Simulation summary

We ran r²SCAN on HSE06 geometries on a K interstitial defect in alpha-quartz SiO2 (space group P3221) (charge 0, spin 1/2, about C1 symmetry, nucleus: O with 2 Si at 1.60 to 1.61 Å, 3.59 Å from the atom with the most spin, mean of 2 alike) (remark: this charge is never the stable one) and found that its quadrupole coupling eQVzz/h of ¹⁷O is -5.27 MHz and its net spin on the atom (in its Voronoi cell) is 0.031 electrons. When an In atom (bonded to 5 O and 1 H; to 5 O without the defect; 1.88 Å from the defect) at interstitial H (charge -1; as H on metal; nearest metals Ga at 1.8 Å, In at 1.9 Å, Ga at 2.5 Å, Ga at 2.9 Å and Ga at 3.1 Å) in amorphous indium-gallium oxide (2:1 In:Ga) is calculated with r2SCAN (remark: such values missed their lab check, which had only other elements; a learned potential made the glass; usually not the lowest form at this charge), the quadrupole coupling C_Q of ¹¹⁵In is 288 MHz and the field-gradient asymmetry η is 0.32. We ran r2SCAN on manganese-doped 4H-SiC (P6_3mc) with [Mn_Si] = 7.6×10²⁰ cm⁻³ (1.56% of that sublattice) (periodic array of neutral dopants, site beside 4 C (quasi-cubic), at the undoped r2SCAN lattice, site symmetry 3m, no spin-orbit coupling) (remark: not checked against measurements; another form is close in energy, and other methods may prefer it) and found that its magnetic moment per dopant is 3 μB, its magnetic moment on Mn is 2.97 μB and its magnetic moment on Mn's neighbors is -0.23 μB. We ran PBEsol on HSE06 geometries on the O-Zr pair (O(i)–Zr(La)) in hexagonal La2O3 (space group P-3m1) (charge 0, spin 1/2, about Cs symmetry, nucleus: Zr with 5 O at 2.01 to 2.13 Å, part of the defect, 3.33 Å from the atom with the most spin) (remark: this charge is never the stable one; the isotropic part lacks core polarization) and found that its axial ⁹¹Zr hyperfine coupling b (A∥ = a + 2b) is -2.54 MHz. We ran LAK on r²SCAN geometries on Sb-doped Zn2SnO4 (P4122) with 3.12% of the Zn sites substituted (7.7×10²⁰ cm⁻³) (periodic array of neutral dopants, site beside 4 O, at the undoped r2SCAN lattice, site symmetry 2, no spin-orbit coupling) (remark: not checked against measurements) and found that its Fermi level above the conduction band edge (undoped host with as many electrons in jellium) is 0.947 eV. We ran r²SCAN+rVV10//rev-vdW-DF2 on the elementary step Ta(CH3)3Cl* ⟶ Ta(CH3)2Cl* + CH3* on Al3Ta(110) (Al termination) precovered with 2.9 C2H5/nm² (1.4 nm² cell) (remark: this method puts whole depositions too far uphill) and found that its reaction energy (each species adsorbed separately) is 0.05 eV. We ran r2SCAN on the F-B pair (F(i)–B(Ga)) in wurtzite GaN (charge 0, C1 but nearly Cs symmetry, atom: the defect's F, with 1 B and 4 N as neighbours) and found that its single-atom (Einstein) wavenumber (stiffest axis, with all other atoms held) is 771 cm-1, its single-atom (Einstein) wavenumber (middle axis, with all other atoms held) is 246 cm-1 and its single-atom (Einstein) wavenumber (softest axis, with all other atoms held) is 217 cm-1. We ran non-spin-polarized r²SCAN+rVV10//rev-vdW-DF2 on the reaction Al(CH3CH(CH2)CH3)Cl* → AlCl* + CH3CH(CH2)CH3* on η2-CuAl(001) (remark: the same calculation in rev-vdW-DF2 missed its lab check; these minima needn't be the lowest) and found that its forward barrier from the local minimum just before the transition state is 0.612 eV and its reverse barrier from the local minimum just after the transition state is 0.582 eV. We ran HSE06 (partly with r²SCAN force constants) + T-matrix and Boltzmann transport on a substitutional Fe impurity at the Si site in 4H-SiC (4H polytype, hexagonal (h) Si site, charge +2, 2 unpaired electrons, no free-carrier scattering, 1e20 defects/cm³, 300 K, relaxation-time approximation) (remark: the same calculation in r2SCAN missed its lab check on dopants that give free carriers; the defect's scattering is probably a little low; leaves out scattering by the defect's spin or reorientation; from a small supercell, whose images affect the defect strongly) and found that its phonon frequency (below which 50% of the heat is carried) is 2.7 THz and its phonon mean free path (below which 50% of the heat is carried) is 1400 nm. When strontium-doped Hf0.5Zr0.5O2 in the polar Pca2_1 phase, Sr on 3.12% of cation sites with compensating V_O on 1.56% of O sites ((111) film at +1% biaxial strain, one quasi-random Zr16Hf15SrO63 cell, lowest unconstrained path found for polarization reversal in 32 formula units) is calculated with PBEsol (remark: not checked against measurements), the switching barrier is 32.5 meV per formula unit. When the reaction SiH4* + Cl* → SiH3* + HCl* on Si-terminated CoSi2(111) precovered with 9.9 Cl per nm² (1.12 nm² cell) is calculated with optB88-vdW//rev-vdW-DF2 (remark: the same calculation in rev-vdW-DF2 missed its lab check on clean surfaces' barriers; the surface itself rearranges; the layer rearranges into a lower form than its reference; the layer has a lower arrangement that the search missed; the barrier may be too high, as the path starts above the reactants' lowest state; the layer rearranges into a higher form than its reference, and a lower one may exist; may include a further rebuilding of the surface), the activation barrier from the separately adsorbed reactants is 2.66 eV. We ran HSE06 on r²SCAN geometries on a Zn atom (bonded to 4 O; 3.27 Å from the defect) at interstitial H (charge -1; as a hydroxyl; nearest metals Zn at 2.5 Å, Zn at 2.5 Å, In at 2.7 Å, Zn at 2.7 Å and Zn at 2.8 Å) in amorphous InGaZnO_x (In/Ga/Zn molar ratio 1/1/4) (remark: such values missed their lab check; a learned potential made the glass; metals trap two of the electrons, and in HSE06 such forms are almost never as stable as charge +1; includes a lasting rearrangement of the glass) and found that its quadrupole coupling C_Q of ⁶⁷Zn is 11.5 MHz. We ran ωB97M-V/C-PCM//B3LYP-D4 on the reaction in which HF2⁻ cleaves the Hf–N bond of HfF3-NHHf(OH)3, a model fragment of an oxidised hafnium nitride surface, in an aqueous medium (3 further explicit waters, etchant at 1 mol/L, a path on which the metal first binds the new group) (remark: this method missed its lab check; includes the metal's uptake of water; the metal may hold too few waters; forms with a further bridge, which can be much lower, were left out) and found that its Gibbs energy of the reactant complex relative to the separated reactants (25 °C) is -204.5 kJ/mol, its Gibbs energy of the first transition state relative to the separated reactants (Hf-F forms, 25 °C) is -183.5 kJ/mol, its Gibbs energy of the first intermediate relative to the separated reactants (with the bond whole and a new group other than water on the metal, 25 °C) is -291.9 kJ/mol, its Gibbs energy of the second transition state relative to the separated reactants (Hf-F forms and H transfer, 25 °C) is -271.6 kJ/mol, its Gibbs energy of the second intermediate relative to the separated reactants (with the bond whole and a new group other than water on the metal, 25 °C) is -340.2 kJ/mol and its Gibbs energy of the third transition state relative to the separated reactants (Hf-N breaks, 25 °C) is -270.6 kJ/mol. We ran ωB97X-D3(BJ) on the transition state of the gas-phase protolysis YCp3 + N2H4 → Y(NH2NH)Cp2 + CpH (singlet path) and found that its Y-C distance (breaking bond) is 2.80 Å, its Y-C Mayer bond order (breaking bond) is 0.53, its H-N distance (breaking bond) is 1.44 Å, its H-N Mayer bond order (breaking bond) is 0.27, its Y-N distance (forming bond) is 2.31 Å and its Y-N Mayer bond order (forming bond) is 0.91. When the reaction O-H* + V(NMe2)4 → O-V(NMe2)3* + HNMe2 (first ligand exchange) on monoclinic HfO2(-111) ALD starting surface with 2.3 terminal hydroxyls and 2.3 bridging hydroxyls (OH) per nm² (1.31 nm² cell) is calculated with rev-vdW-DF2//r²SCAN+rVV10 (remark: r2SCAN+rVV10 missed its lab check on barriers; a lower path may exist), the activation barrier (from the adsorbed state) is 0.27 eV, the transition-state energy (relative to the separated reactants) is -0.81 eV and the reverse barrier (from the adsorbed products) is 0.87 eV. When an O vacancy near the SiO2/strained-Si0.5Ge0.5(001) interface, strain set by Si (0.4 Å into the amorphous SiO2 from interface 1, at a site bonded to 2 Si) is calculated with HSE06 (remark: one site in one model; one charge is only metastable; this method missed its lab check; includes rebonding), the vertical level above valence band of Si0.5Ge0.5 (charge +1 to 0) is 0.70 eV, the relaxation energy after the vertical transition (charge +1 to 0) is 3.71 eV and the mass-weighted displacement ΔQ between the charge states (+1/0) is 18.5 amu^½ Å.